DFT results

LaCoC [P21/c] by GGA-PBEsol → volume 15.1 Å³ per atom